Formula	Space group	System	Method	Remark	Result
gaseous TeMe(NEt2)	-	name: (diethylamido)(methyl)tellurium	binary-encounter-Bethe (BEB) theory on G0W0 levels//ωB97X-D3(BJ)	not checked against measurements	ionization rate constant Kiz for Maxwellian electrons at Te = 2 eV 1.3e-15 m³/s; ionization rate constant Kiz for Maxwellian electrons at Te = 3 eV 7.9e-15 m³/s; ionization rate constant Kiz for Maxwellian electrons at Te = 5 eV 4.1e-14 m³/s; ionization rate constant Kiz for Maxwellian electrons at Te = 10 eV 1.9e-13 m³/s
wurtzite AlN	#186	(Mg_Al–C_N) defect complex, charge -1, spin 1/2, about C3v symmetry, nucleus: Al with 4 N at 1.88 to 1.90 Å, 4.25 Å from the atom with the most spin, mean of 6 alike	r2SCAN on HSE06 geometries	-	e²qQ/h of ²⁷Al 1.81 MHz; Voronoi spin population of the atom 0.002 electrons
aqueous conversion of [Ni(C3H4N2)2(OH)(H2O)3]⁺ (octahedral, triplet, ligand bound by 2 ring N, protonated at ring N ×2) to [Ni(C3H4N2)2(OH)(H2O)]⁺ (square planar, singlet, ligand bound by 2 ring N, protonated at ring N ×2)	-	balanced by liquid water; ligand, in any protonation state: imidazole	LC-ωPBE-D3(BJ)/SMD//B3LYP-D4 with no outer waters	not checked against measurements	change in standard Gibbs free energy at 25 °C 15.9 kJ/mol
N on O's site near the interface of amorphous Al2O3 on amorphous In3GaZn2O8	-	0.1 Å into the amorphous In3GaZn2O8 from interface 1, at a site bonded to 1 Al + 1 Ga + 1 In	HSE	one site in one model	net spin moment, q = 0 1 Bohr magnetons; shortest interatomic distance from the N atom to a bonded neighbour, Ga, charge state 0 1.886 Å; IAO charge on the nitrogen atom (q = 0) -0.64 e; largest atomic Hirshfeld spin population, on N, charge state 0 0.79 Bohr magnetons
Bi diffusion within the Σ5 symmetric tilt grain boundary with (310) boundary plane and [001] tilt axis in fcc Rh	-	-	RPBE	the same calculation in r2SCAN missed its lab check	E_seg relative to the most stable bulk Rh site (negative = bound) -1.13 eV
C vacancy near the interface of a SiO2 layer on 4H-SiC(11-20)	-	6.9 Å into the 4H-SiC from interface 1, at a site bonded to 4 Si	TASK	one site in one model; the same calculation in HSE06 missed its lab check	thermodynamic charge-state transition energy (+2/+1) measured from the valence band top of 4H-SiC 1.31 eV; thermodynamic charge-state transition energy (+1/0) measured from the valence band top of 4H-SiC 1.35 eV; thermodynamic charge-state transition energy (0/-2) measured from the valence band top of 4H-SiC 2.48 eV
HfSSe (Se-Hf-S from the bottom) on HfSe2 bilayer in AbC CbA stacking	-	sites lettered from the bottom, anions in capitals, strained to a common lattice	optB86b-vdW	not checked against measurements	out-of-plane potential difference (top minus bottom, in vacuum) 42.6 mV
one additional C atom incorporated in an amorphous Ta2N matrix	-	in one cell, at the most stable site, with nearby atoms Ta 2.18, Ta 2.21, Ta 2.29, Ta 2.41, Ta 2.43, Ta 2.53, Ta 2.73 Å away	r²SCAN	a most stable site has a host atom moved to another place, and a lower one may have been missed; a learned potential made the glass	lowest of the three local vibrational mode (LVM) frequencies of C in the frozen host 306 cm-1; ν2 of C (fixed host, ν1 ≤ ν2 ≤ ν3) 483 cm-1; C vibrational frequency (frozen host, highest of three modes) 599 cm-1
an N vacancy with added 2 H near the interface of pseudomorphic Al0.25Ga0.75N on GaN(0001)	-	1.6 Å into the GaN from interface 1, the Ga face, (0001), of GaN against Al0.25Ga0.75N	HSE	one site in one model; one charge is only metastable; its depth differs with its charge; this method missed its lab check	energy of the +2/+1 transition level relative to the valence-band edge of GaN -0.17 eV
splitting of surface-bound SiHCl3 into surface-bound SiCl3 and one hydrogen adatom on the Si termination of C54-TiSi2(111) precovered with CH3 at an areal density of 8.8 nm⁻²	-	1.36 nm² cell	harmonic transition-state theory on optB88-vdW//rev-vdW-DF2	the same calculation in rev-vdW-DF2 missed its lab check on clean surfaces' barriers; the barrier may be too high, as the path starts above the reactants' lowest state; the surface itself rearranges; the layer rearranges into a higher form than its reference, and a lower one may exist; may include a further rebuilding of the surface; a lower path, on which other bonds change too, may exist; the barrier may be too low, as DFT didn't follow the whole path; may be too fast, as any rise to the separated fragments isn't counted	log₁₀ of the reaction probability per gas-surface collision at 300 °C, without blocking by the layer -12.9
MFM capacitor at 0 V (ferroelectric: tetragonal P4mm BaTiO3 (001), both electrodes: Pt (001))	-	17 cation planes thick, ending in TiO2, fcc Pt strained to fit the film, abrupt single-domain model, with Sn in place of all the outermost cations at its top interface, polarized toward the top interface, reached by spontaneous reversal from the opposite polarity, planes counted from the interface that the polarization points away from	r2SCAN+rVV10	not checked against measurements	g(EF) for cation layer 13 0.00034 per eV per cation; g(EF) for cation layer 14 0.00031 per eV per cation; g(EF) for cation layer 15 0.010 per eV per cation; g(EF) for cation layer 16 0.017 per eV per cation; g(EF) for cation layer 17 0.089 per eV per cation
tetragonal P42/nmc phase of Hf0.5Zr0.5O2 with Si on 3.12% of the cation sublattice and charge-uncompensated vacancies on 3.12% of the O sublattice	-	stress-free, one quasi-random Zr16Hf15SiO62 cell	DFT-LDA	the same calculation in r2SCAN+rVV10 missed its lab check	energy referenced to the polar Pca21 structure 11.3 meV per formula unit
otherwise hydrogen-terminated diamond(110)	-	reaction Cl* + H* → HCl(g) (recombinative desorption) at two bonded surface atoms (C-Cl and C-H), 1.07 nm² cell	transition-state theory on RPBE//r2SCAN+rVV10	r2SCAN+rVV10 missed its lab check on barriers; a higher saddle may lie on the way; the saddle may be that of another motion	common logarithm of the reaction rate constant over the barrier (s⁻¹) at T = 700 °C 8.1; common logarithm of the reaction rate constant over the barrier (s⁻¹) at T = 900 °C 9.6; common logarithm of the reaction rate constant over the barrier (s⁻¹) at T = 1100 °C 10.7
beta-Ga2O3	#12	(V_Ga–Ca_Ga) defect complex, charge -1, spin 1/2, on the Ga site with 4 O at a mean 1.84 Å and the Ga site with 6 O at a mean 2.00 Å, about C1 symmetry, nucleus: Ga with 5 O at 1.87 to 2.05 Å, 3.85 Å from the atom with the most spin	HSE	the isotropic part lacks core polarization	⁶⁹Ga principal hyperfine coupling constant (smallest in magnitude) -5.74 MHz; gallium-69 hyperfine parameter along the principal axis of second-strongest coupling -7.67 MHz; ⁶⁹Ga A-tensor eigenvalue of largest magnitude -7.74 MHz
the aqueous oxidation of the Si-Si bond of SiH2-Si on an edge of a ten-atom cage cut from silicon and capped with H, as on a (100) face (a cluster model of silicon) by peracetic acid with HF	-	3 further explicit waters, etchant at 1 mol/L, its parts already together, an alternative to the lowest path found, one-step oxidation	ωB97M-V/SMD//B3LYP-D4	this method missed its lab check	overall free-energy barrier ΔG‡ (25 °C, largest climb from the reactants or any earlier minimum) 121.1 kJ/mol
[TiO(C2H4NO2)2(OH)2]²⁻ anion in water	-	distorted octahedral, singlet, ligand bound by 2 amine N and 1 carboxyl O; ligand, in any protonation state: glycinate	ωB97M-V/SMD//B3LYP-D4 with no outer waters	-	IAO charge on Ti 1.34 e; mean intrinsic atomic orbital charge per glycinate ligand -0.74 e; IAO partial charge on the oxo oxygen -0.80 e; IAO group charge averaged over the hydroxide ligands -0.53 e; partial charge on the most positive H atom from intrinsic atomic orbital analysis 0.385 e
a single Co adatom on Zn(0001)	-	-	GGA-PBEsol	the same calculation in r2SCAN+rVV10 missed its lab check on barriers; the adatom is metastable, as it's lower once it enters or rearranges the surface; functionals disagree on its spin	ΔE_hop, easy direction 0.222 eV; activation energy for adatom exchange with a surface atom 0.624 eV
gaseous Mo(iPrCp)2	-	name: bis(isopropylcyclopentadienyl)molybdenum	G0W0@ωB97X-D3(BJ)//ωB97X-D3(BJ)	not checked against measurements	binding energy of occupied level 19, counted from the highest, with levels of like energy grouped 14.5 eV; binding energy of occupied level 20, counted from the highest, with levels of like energy grouped 15.2 eV; binding energy of occupied level 21, counted from the highest, with levels of like energy grouped 15.5 eV; binding energy of occupied level 22, counted from the highest, with levels of like energy grouped 16.5 eV; binding energy of occupied level 23, counted from the highest, with levels of like energy grouped 17.3 eV; binding energy of occupied level 24, counted from the highest, with levels of like energy grouped 17.8 eV
solid Cr(C7H5F3)(C7H5N) (C7H5F3 has SMILES FC(F)(F)c1ccccc1, C7H5N has SMILES N#Cc1ccccc1)	-	molecular crystal, space group P21/c, 4 formula units per primitive cell	r2SCAN-D4//rev-vdW-DF2	the same calculation in rev-vdW-DF2 missed its lab check on differences between like compounds; melting and decomposition are ignored; this method overstates metal-organics' vapor pressures, on average over tenfold	common logarithm of the equilibrium vapor pressure in Pa at 25 °C -1.5; common logarithm of the equilibrium vapor pressure in Pa at 75 °C 1.0; common logarithm of the equilibrium vapor pressure in Pa at 125 °C 2.9; common logarithm of the equilibrium vapor pressure in Pa at 175 °C 4.3; sublimation temperature at 1 Torr vapor pressure 376 K
Co(iPr-amd)2 adsorbed on Si-terminated CoSi2(111) precovered with 0.7 iPr-amd per nm²	-	1.49 nm² cell, iPr-amd: N,N'-diisopropylacetamidinate	rev-vdW-DF2	-	Bader charge on the adsorbate (net) -0.92 e; ΔΦ (after minus before adsorption) -0.68 eV; largest harmonic frequency of the adsorbed species 3079 cm-1
Si:Hf0.25Zr0.75O2 in the antipolar Pbca phase, 6.25 cation% Si	-	stress-free, one quasi-random Zr23Hf7Si2O64 cell	DFT-LDA	not checked against measurements	min(apc, bpc, cpc) 4.961 Å; median of the three pseudocubic lattice parameters 5.017 Å; longest pseudocubic lattice parameter 5.163 Å
initially bare Nb(110), after adsorbing 9.8 I per nm²	-	removal of one surface atom as NbI5(g), 0.92 nm² cell	r2SCAN+rVV10	not checked against measurements; a rebuilt layer, which a real surface needn't reach; an upper bound	lowest-energy removal cost among the sites examined, any ligands taken off the surface 4.65 eV
alpha-Al2O3	-	(Y_Al–C_O) defect complex, charge +3, C1 symmetry, local vibrational mode: the 2nd highest of 2, mainly a stretch of O-C	r²SCAN	-	mode kinetic energy fraction on the defect C 0.55; modal KE fraction (O neighbour, 1.44 Å from defect C) 0.22; modal KE fraction (O neighbour, 1.41 Å from defect C) 0.03; angle of the mode eigenvector to the crystallographic c axis at the defect's carbon atom 57 degrees
amorphous multicomponent oxide with In, Ga and Zn cations in a mole ratio of 5:1:6	-	mean spectrum of 8 random O atoms, defect-free, quenched sample 5, 1 eV broadening, energy scale calibrated to ZnO's measured peak	r2SCAN with a full core hole	such values missed their lab check; a learned potential made the glass	O K-edge onset energy (σ = 0.25 Mb) 531.51 eV; spectral centroid Ec of the oxygen K-edge absorption in the range 528 to 548 eV 538.42 eV; O K-edge XAS peak position (1st of 2 peaks) 533.9 eV; O K-edge absorption peak energy (2nd of 2 peaks) 537.9 eV